{"compound": "octafluorocyclobutane adsorbed on bare monoclinic HfO2(001)", "system": "not dissociated, surface concentration 0.95E14 cm-2", "method": "RPBE-D3//r2SCAN+rVV10", "remark": "not checked against measurements; the surface is metastable, as it has a lower form; a bond of the surface opens", "electronic adsorption energy ΔE_ads, exothermic negative [eV]": -0.18}
{"compound": "a-InZnO (In:Zn = 2:1)", "system": "O atom (bonded to 3 In and 1 Zn; 3.95 Å from the defect) at interstitial H (charge -1; as H on metal; nearest metals Zn at 1.8 Å, In at 1.9 Å, Zn at 2.3 Å, Zn at 2.9 Å and In at 3.5 Å)", "method": "LAK on r2SCAN geometries", "remark": "such values missed their lab check; a learned potential made the glass; usually not the lowest form at this charge", "C_Q(¹⁷O) [MHz]": -2.44}
{"compound": "Si vacancy with added 2 H near the interface of pseudomorphic Si0.75Ge0.25 on Si(001)", "system": "d_int = 3.4 Å (in Si0.75Ge0.25, from interface #1)", "method": "DFT-HSE06", "remark": "one site in one model; this method missed its lab check", "a_iso (29Si, atom with the most spin, q = -1) [MHz]": -528.5}
{"compound": "single O atom inserted into amorphous Hf41Si11N48", "system": "one cell, highest-energy saddle of the lowest-barrier percolating path, nearby atoms: Si 1.61 Å, Hf 2.38 Å, Hf 2.43 Å, Hf 2.52 Å, ZPE omitted", "method": "PBEsol on rescaled r2SCAN geometries", "remark": "not checked against measurements; an unconverged hop may be higher; for H in metallic glasses such barriers are mostly above the measured ones; a learned potential made the glass", "activation energy of permeability (per atom, from triplet-state O2 gas) [eV]": -2.39, "activation barrier for diffusion [eV]": 1.77}